Calculated properties

Formula & Space group & System & Theory & Remark & Result \\
\hline
N2O on trimethylsilylated α-cristobalite SiO2(101) (2.4 OSiMe3 and 2.4 OH per nm²) & - & molecular adsorbate, areal density 0.61 nm⁻² & r2SCAN+rVV10 & one of several forms of this termination; at best metastable, as a reacted form is lower in r2SCAN+rVV10 & net Bader charge on the adsorbate -0.01 e; vacuum level shift on adsorption -0.02 eV \\
gaseous TaCl4(OSiMe3) & - & name: tetrachloro(trimethylsiloxo)tantalum & ωB97M-V//ωB97X-D3(BJ) & - & Cl 3p share of the orbital emptied by vertical ionization 99 %; root-mean-square radius of the orbital emptied by vertical ionization 2.4 Å \\
oxygen vacancy in amorphous In–Zn–O (In:Zn = 1:1) & - & simulation cell of 162 atoms, sample ID 2 & DD-PBE0 & a learned potential made the glass; not checked against measurements & long-range migration barrier from the deepest site (charge +2) 1.33 eV \\
bare Ru(0001) slab & - & surface Ru atom (bonded to 9 Ru, and to C of the adsorbate; level with the adsorbate-free surface's top heavy atom) beside the adsorbed product of the step aniline → NHPh* + H* (aniline dissociates at a bond to H), surface coverage 0.99 nm⁻² & PBEsol ΔSCF on r2SCAN+rVV10 geometries & its lab check passed, but had no case like this; the product may have lower forms & core-level Ru 3d5/2 binding energy (from the Fermi level, calibrated to one measured line) 279.77 eV; core-level Ru 3d5/2 binding-energy shift (relative to the substrate's own line) -0.22 eV \\
CuCl2 in its bulk form & C2/m & etch reaction CuCl2(s) + 2 CH3CN(g) → CuCl2(CH3CN)2(g) & HSE06-D3(BJ)//r2SCAN+rVV10 & only r2SCAN+rVV10 has a lab check's verdict & overall reaction energy per atom removed 0.72 eV \\
gas-phase dissociation AlCl2(NEt2)⁺ → AlCl(NEt2)⁺ + Cl & - & - & ωB97M-V//ωB97X-D3(BJ) & not checked against measurements & dissociation energy at 0 K 3.44 eV \\
O3 adsorbed on aminated monoclinic HfO2(001), with 3.8 bridging NH2 and 3.8 bridging OH per nm² & - & coverage 0.95 per nm², reacted: split into O2H (with H from the surface, on Hf) and NOH2 (with NH2 from the surface, unbound), 1 O-O bond opened & RPBE-D3//r2SCAN+rVV10 & not checked against measurements; the surface is metastable, as it has a lower form; other products may be lower & reactive adsorption energy from the gas (negative if exothermic) -1.24 eV \\
gas-phase reaction CH3CH(CH3)NCHCHNC(CH2)CH3 → CH3CHNCHCHNC(CH2)CH3 + CH3 & - & - & ωB97M(2)//PBE0-D3(BJ) & - & reaction enthalpy at 298 K 306.4 kJ/mol \\